First-principles data

Formula  Symmetry  Case  Method  Remark  Result
reaction SiBr₃I(g) + e⁻ → SiBr₃(g) + I⁻(g)  -  -  PBE0-D3(BJ)//ωB97X-D3(BJ)  not checked against measurements  thermodynamic threshold energy at 0 K -0.05 eV
rutile TiO2 with 1 Mg for Ti and 1 O vacancy in 8 formula units  -  lowest arrangement found, (110) film at 0% biaxial strain, space group Cm, the ideal rutile cell's axes a ≤ b, single domain at 0 K and fixed strain  DFT (LDA)  the same calculation in r2SCAN+rVV10 missed its lab check; for one orientation of the dopants; the cell is polar, so this may be a frozen ferroelectric's response; r2SCAN+rVV10 missed a lab check of how strain shifts anatase's soft mode; undoped rutile TiO2 comes out much too soft  out-of-plane polarization change ΔP_⊥ under a field of 1 MV/cm applied in the softer sense 6.19 μC/cm²; dielectric energy storage density under 1 MV/cm perpendicular to the film for the softer field sign 3.16 J/cm³
bare β-Si3N4(0001)  -  surface N atom (bonded to 2 Si, and to Si of the adsorbate; 0.2 Å below the adsorbate-free surface's top heavy atom) beside reacted SiH2Cl2 (split into ClH2Si (on N and Si) and Cl (on Si)), coverage 0.67 per nm²  r²SCAN ΔSCF on r²SCAN+rVV10 geometries  its lab check passed, but had no case like this; the surface is metastable, as it has a lower form; other products may be lower  E_B(N 1s) (adsorbate-free surface E_vac = 0, calibrated to one experimental line) 403.62 eV; N 1s relative binding energy (substrate line set to zero) 0.98 eV; N 1s core-level shift excluding final-state screening, relative to the same line of the substrate 0.86 eV; final-state contribution to the N 1s core-level shift relative to the substrate peak 0.12 eV
reaction Ir(EtCp)(cod)* + O* → Ir(EtCp)* + cyclo[CH(O)CH2CH2CHCHCH2CH2CH]* on Ir(111)  -  cod: 1,5-cyclooctadiene  rev-vdW-DF2  this method puts whole depositions too far uphill  reaction energy for separately adsorbed reactants and products -1.91 eV
diamond cubic Si  Fd-3m  complex of substitutional Au and H in an interstitial position (Au(Si)–Hᵢ), charge 0, spin 1, about Cs symmetry, nucleus: Si with 1 H at 1.69 Å, 3 Si at 2.33 to 2.35 Å and 1 Au at 2.55 Å, 2.55 Å from the atom with the most spin  DFT-HSE06  the ground state is unsure; the isotropic part lacks core polarization  ²⁹Si isotropic hyperfine coupling constant -2.89 MHz; silicon-29 dipolar hyperfine coupling constant (A∥ − A_iso)/2 -6.18 MHz
the gas-phase dissociation Rh(PF3)2⁻ → Rh(PF3) + PF3⁻  -  -  ωB97M-V//ωB97X-D3(BJ)  not checked against measurements  D(0 K) 4.07 eV
Al  Fm-3m  As substituting for Al at an intrinsic stacking fault (ISF) on (111)  r²SCAN (VASP)  -  QTAIM charge of As in the site adjacent to the fault plane -1.5 e; distance from As on the site closest to the fault plane to its nearest Al neighbor 2.827 Å; off-center displacement of As at the site closest to the fault plane 0.05 Å; arsenic Bader net charge away from the fault (bulk-like site) -1.5 e; distance from As to its nearest Al neighbor in the bulk-like region far from the fault 2.848 Å; As off-site displacement (far from the fault plane) 0.00 Å
OH-covered Cu₂O(100) (5.6 bridging OH per nm²), a model for native Cu oxide  -  reaction C6H11O* + H* → C6H12O at a full inhibitor layer of 3-hexyne (bound by hexyne + H* → C6H11*; 2.8 per nm²), 1.43 nm² supercell  transition-state theory on r²SCAN+rVV10  this method missed its lab check on layers' densities and losses  forward Arrhenius activation energy at 250 °C 1.40 eV; log10 of the forward Arrhenius prefactor in s⁻¹ at 250 °C 12.2; log10 of the forward rate constant in s⁻¹ at 250 °C -1.3; log10 of the rate constant of the reverse reaction in s⁻¹ at 250 °C 12.6; Arrhenius activation energy of the gaseous product's desorption step, 250 °C 1.43 eV; log₁₀ of the Arrhenius prefactor for desorption of the gaseous reaction product, in s⁻¹, at 250 °C 19.2
the reaction SiF* → F* + Si* on Si-terminated C49-TiSi2(021) (axes a < c < b)  -  -  r²SCAN+rVV10//rev-vdW-DF2  the same calculation in rev-vdW-DF2 missed its lab check; the surface itself rearranges  E_a from the adsorbed reactant 1.33 eV
monoclinic (P21/c) Hf0.5Zr0.5O2 with La on 6.25% of the cation sites and compensating vacancies on 1.56% of the O sites  -  clamped to the polar phase's (001) plane at -1% biaxial strain, in its own lowest orientation, one quasi-random Hf15Zr15La2O63 cell  r²SCAN+rVV10  -  effective CN of La 6.0; average bond length of La 2.354 Å; effective CN of Hf 6.6; average bond length of Hf 2.119 Å; effective CN of Zr 6.6; average bond length of Zr 2.131 Å
a-InGaZnO₄ (low density, 4.75 g/cc)  -  O atom (bonded to 3 In; 2.87 Å from the defect) at interstitial H (charge -1; as a hydroxyl; nearest metals In at 2.5 Å, Zn at 2.5 Å, In at 2.8 Å, Ga at 2.9 Å and In at 3.0 Å)  DFT-r2SCAN  not checked against measurements; a learned potential made the glass; metals trap two of the electrons, and in HSE06 such forms are almost never as stable as charge +1; without the cell's charged background, about 0.2 eV higher per unit of positive charge; with the core hole its sign may differ  initial-state O 1s binding energy relative to the average for oxygen in the defect-free film -0.53 eV; O 1s binding energy shift without final-state effects, relative to the same atom in the absence of the defect -0.46 eV
I adlayer on the mixed Hf/N-terminated HfN(100) surface  -  surface cell area 1.03 nm²  RPBE//rev-vdW-DF2  not checked against measurements; the program warned about an electronic state  mean formation energy per adsorbate at 1.0 per nm², against I2(g) -2.36 eV; mean formation energy per adsorbate at 1.9 per nm², against I2(g) -2.18 eV; mean formation energy per adsorbate at 2.9 per nm², against I2(g) -2.07 eV; mean formation energy per adsorbate at 3.9 per nm², against I2(g) -2.00 eV; mean formation energy per adsorbate at 4.9 per nm², against I2(g) -1.99 eV; mean formation energy per adsorbate at 5.8 per nm², against I2(g) -1.75 eV
amorphous InGaZnO_x (In/Ga/Zn molar ratio 1/2/1)  -  In atom (bonded to 6 O at 2.10 to 2.22 Å), quenched structure 3, no defects  HSE06 on r²SCAN geometries  such values missed their lab check, which had only other elements; a learned potential made the glass  indium-115 quadrupolar coupling C_Q -163 MHz
the gas-phase dissociative ionization e⁻ + CF3COOH → CF2C(O)OH + F⁺ + 2 e⁻  -  parent molecule: trifluoroacetic acid  ωB97M-V//ωB97X-D3(BJ)  -  thermodynamic threshold energy at 0 K 22.44 eV
amorphous InGaZnO_x (In/Ga/Zn molar ratio 3/1/1)  -  mean spectrum of 8 random O atoms, non-defective cell, melt-quench realization 1, spectrum broadened by 1 eV, photon energies calibrated using the experimental ZnO peak  LAK with a full core hole on r²SCAN geometries  not checked against measurements; a learned potential made the glass  σ_peak (O K-edge absorption, 1st of 2 peaks) 0.90 Mb; cross section at the 2nd of 2 maxima in the O K-edge NEXAFS 0.34 Mb
the gas-phase dissociative electron attachment e⁻ + GeMe2I2 → GeMe2I + I⁻  -  -  ωB97M-V//ωB97X-D3(BJ)  not checked against measurements  thermodynamic threshold energy at 0 K -0.10 eV
CH₃CH(CH₃)C(CH₃)CH₃(ads) on Ru(10-15)  -  -  optB88-vdW//rev-vdW-DF2  the same calculation in rev-vdW-DF2 missed its lab check  formation energy referenced to gas-phase CH₄ and H₂ 2.64 eV
Mo(110)/monoclinic HfO₂(010)/Mo(110) with an excess of 5.6 O atoms nm⁻²  -  O atom (bonded to 4 Hf at 2.12 to 2.40 Å; 2.2 Å from the defect's centre; 4.0 Å into the monoclinic HfO2(010) from the electrode's outer plane) at an O vacancy (1.9 Å into the monoclinic HfO2(010) from the electrode's outer plane) in a stack  PBEsol ΔSCF on r²SCAN geometries  atoms' shifts narrowly missed their lab check; one small model of the interface; the shift's zero is unsure by a few tenths of an eV  O 1s CLS vs. the average BE 3–5.5 Å from the metal in defect-free m-HfO₂(010) 0.25 eV; initial-state component of the O 1s CLS vs. the mean line in pristine m-HfO₂(010) at 3–5.5 Å from the metal 0.39 eV; screening part of the O 1s XPS chemical shift, measured from the mean line position 3–5.5 Å away from the metal in (010)-oriented monoclinic HfO₂ with the defect absent -0.14 eV
otherwise H-covered 4H-SiC(000-1)  -  reaction SiH2Cl* + H* → SiH2* + HCl(g) (elimination from an adsorbed fragment; the group's Cl leaves with the other site's H, and its Si atom bonds to that site) at two neighbouring top atoms (C-SiH2Cl and C-H), 0.98 nm² cell  HSE06-D3(BJ)//r²SCAN+rVV10  its k-points omit Γ, so the gap may be too wide  energy of the slab's lowest unoccupied state relative to the vacuum level after reaction and removal of any gas-phase product -1.10 eV
amorphous InGaZnO_x (In/Ga/Zn molar ratio 2/1/2)  -  In atom (bonded to 5 O; 3.90 Å from the defect) at an O vacancy (charge 0; the missing O was bonded to 1 In, 1 Ga and 2 Zn; nearest metals Zn at 1.5 Å, Ga at 1.7 Å, In at 1.9 Å, Zn at 2.6 Å and Zn at 3.6 Å)  DFT-r2SCAN  not checked against measurements; a learned potential made the glass; with the core hole its sign may differ  initial-state In 1s binding energy relative to the average for indium in the defect-free film -0.26 eV; In 1s binding energy shift without final-state effects, relative to the same atom in the absence of the defect -0.05 eV
TiAl₃  I4/mmm  Ti-site Ag (Ag(Ti))  DFT-r2SCAN  not checked against measurements  Ag impurity formation energy, referenced to bulk Ag and bulk Ti 2.27 eV
TaSi₂  P6₂22  F in an interstitial position (Fᵢ), p(HF) = p(H₂) = 1 bar, assuming no compound formation  RPBE on rescaled r²SCAN geometries  not checked against measurements  log10 of the fluorine solubility (atoms per host atom) at 100 °C -58.8; log10 of the fluorine solubility (atoms per host atom) at 400 °C -34.6; log10 of the fluorine solubility (atoms per host atom) at 800 °C -23.3
reactant complex (RC) for the ligand-exchange reaction MoF₆ + SiH₃N(CH₃)₂ → Mo(N(CH₃)₂)F₅ + SiH₃F in the gas phase  -  S = 0  ωB97X-D3(BJ)  -  Si–F distance (bond formed in the reaction) 2.49 Å; MBO(Si–F) for the bond formed during the reaction 0.08
asymmetric coincidence-site-lattice GB in bcc Mo, Σ = 75, 52.2°, (3 -4 0)/(2 -11 10), with O interstitial  -  position 11 in the MLIP stability order of 142 sites (most stable = 1), coverage of 0.67 solute atoms per nm²  DFT-PBEsol  not checked against measurements  energy change on moving the solute from its most stable site in bulk Mo to this site (negative if bound) -2.18 eV
gaseous CoBr(CO)3  -  name: bromotricarbonylcobalt  ωB97M-V//ωB97X-D3(BJ)  a ground state's spin is unsure  Co 3d weight in the hole orbital created by vertical ionization 64 %; C 2p weight in the hole orbital created by vertical ionization 12 %; Br 4p weight in the hole orbital created by vertical ionization 12 %; O 2p weight in the hole orbital created by vertical ionization 8 %; root-mean-square radius of the orbital emptied on vertical ionisation 1.5 Å
antipolar orthorhombic (Pbca) Hf0.5Zr0.5O2 with Ge on 6.25% of the cation sites  -  stress-free, one quasi-random Hf15Zr15Ge2O64 cell  DFT (LDA)  not checked against measurements  calculated band-gap energy (counting any defect levels) 3.42 eV
ordered Hf₀.₅Zr₀.₅O₂  Pc  complex of Hf-site Al and O-site N (Al(Hf)–N(O)), ordered phase of the alloy, minimum-energy defect configuration at each q  DFT-r2SCAN  the pair may not be bound; not checked against measurements  lowest principal value of the elastic dipole tensor for q = -2, E_F = E_VBM (positive = expansive) -4.2 eV; middle eigenvalue of the elastic dipole tensor, charge state -2, E_F at the valence band maximum (positive for lattice expansion) -1.3 eV; maximum principal elastic dipole, charge -2, E_F − E_VBM = 0 (positive for expansion) 8.1 eV
interstitial H₂ molecule in a-InGaZnO of composition In:Ga:Zn = 10:1:1  -  averaged over sites lining the voids  DD-PBE0 + transition-state theory with r²SCAN prefactors  a learned potential made the glass; not checked against measurements  common logarithm of the H₂ jump rate over the lowest barrier, per second, 100 °C, charge state 0 -2.0; common logarithm of the H₂ jump rate over the lowest barrier, per second, 250 °C, charge state 0 2.1; common logarithm of the H₂ jump rate over the lowest barrier, per second, 400 °C, charge state 0 4.4
amorphous InGaZnO_x (In/Ga/Zn molar ratio 1/1/2)  -  O atom (bonded to 1 In, 1 Ga and 1 Zn; 3.31 Å from the defect) at interstitial H (charge -1; as H on metal; nearest metals Zn at 1.8 Å, In at 1.9 Å, Zn at 2.9 Å, Ga at 3.0 Å and Zn at 3.2 Å)  DFT-r2SCAN  not checked against measurements; a learned potential made the glass; usually not the lowest form at this charge; without the cell's charged background, about 0.2 eV higher per unit of positive charge; with the core hole its sign may differ  initial-state O 1s binding energy relative to the average for oxygen in the defect-free film -0.28 eV; O 1s binding energy shift without final-state effects, relative to the same atom in the absence of the defect -0.06 eV
LiF(100)  Fm-3m  topmost F site, optimized 1×1 slab, 16.0 Å thick, cut between layers with spacing d = 1.99 Å, Li + F termination at both top and bottom  DFT-r2SCAN  -  outward relaxation relative to the bulk-terminated position 0.03 Å; lateral atomic relaxation from the bulk-truncated position 0.00 Å; Bader charge -0.91 e; nearest F–Li separation 1.996 Å
Si-O bond breaking by HF₂⁻(aq) in SiO₂ modeled as a Si(OH)₃-OSiH₃ cluster  -  1 further explicit water, etchant at 1 mol/L, associative path  ωB97M-V/SMD//B3LYP-D4  this method missed its lab check; with so few waters the separated reactants lie too high, so the etchant seems too reactive  electronic complexation energy (reactant complex minus separated reactants) -56.2 kJ/mol; relative electronic energy of TS1 (Si–F bond forming, separated reactants = 0) -25.6 kJ/mol; E_elec rel. to isolated reactants (INT, adduct) -46.7 kJ/mol; E_elec(TS2, Si–O breaking and H transfer) − E_elec(separated reactants) -28.0 kJ/mol; relative electronic energy of the product complex (separated reactants set to zero) -60.7 kJ/mol
BI3 adsorbed on α-cristobalite SiO2(101) with 4.9 single silanols per nm²  -  coverage 0.61 per nm², intact  r²SCAN+rVV10  -  slab deformation energy 0.71 eV; deformation energy of the adsorbate 1.00 eV; E_int between the deformed adsorbate and surface -2.70 eV; nonlocal correlation contribution to the adsorption energy (dispersion) -0.37 eV; ΔE_ZPE on adsorption 0.02 eV; ω_max of the adsorbate (harmonic) 846 cm-1